DFT-LDA gives Y<sub>4</sub>GaSi<sub>3</sub> [Cm] a heat of formation of -0.90 eV per atom.